Crystal & Space group & Functional & Volume [Å³ per atom] \\
\hline
Pd₂Al & C2/m & DFT (PBEsol) & 14.4 \\
K₂RbSc₃Te₆ & Cm & PET-OMat-S (machine-learned potential) & 33.8 \\